First-principles data

| compound | space group | functional | remark | result |
|---|---|---|---|---|
| rhombohedral ordered Sc0.2In0.6Ga0.2N | R3m | DFT-r2SCAN | without LO-TO splitting | highest-frequency Γ mode without LO–TO splitting 687 1/cm |
| cubic AlIrOsTi | F-43m | HLE17 | - | calculated band gap 0.24 eV |
| monoclinic HgMgPbSnTe4 | P2/m | SG4 | - | N(E) within ~0.2 eV of E_F 0.244 states/eV per atom |
| tetragonal CoMo2Nb3 | P4/mmm | DFT-r2SCAN | - | N(E) within ~0.2 eV of E_F 0.850 states/eV per atom |